With r²SCAN, we obtain for a Mo substitutional on Zr (Mo<sub>Zr</sub>) (7-fold site) in In1 Pb3 Zr5 (space group P6<sub>3</sub>/mcm, no. 193) (1/20 substitution) a substitution energy of 2.1 eV.
With r²SCAN, we obtain for a Sc substitutional on W (Sc<sub>W</sub>) in a sheet of Se2 W1 (14.3% Sc doping) a work function Φ of 5.4 eV.
With r²SCAN, we obtain for a Ce substitutional on La (Ce<sub>La</sub>) in As1 Ge1 La2 Ni2 (space group P-6m2, no. 187) (1/8 substitution) a length of lattice vector a of 4.153 Å, a c-axis length of 8.300 Å, an average distance from the dopant site to its 12 nearest neighbors of 3.135 Å and a relative change in mean atomic volume of -1.184 %.
With r²SCAN, we obtain for O substituting for N in Hf3Zr3C4N2 (space group P-3m1) (1 in 6) a DOS near E<sub>F</sub> (about ±0.4 eV) of 0.184 states/eV per atom.